Calculated properties

Within PET-MAD, on structures that it relaxed and DFT didn't, an AlMnZr(100) slab (Amm2) (remark: on the MnAl2 side of (100), C next to Al and Mn, H to Mn and Zr) is found to have a dissociative adsorption energy of CH4 with fragments on neighboring sites, relaxed and evaluated with a machine-learned potential of -0.57 eV.
Within PET-MAD, on structures that it relaxed and DFT didn't, the (110) surface of B2 CoAl (Pm-3m) (remark: on (110), next to Al and Co) is found to have a dissociative adsorption energy of CH4 with fragments on neighboring sites, relaxed and evaluated with a machine-learned potential of -0.03 eV.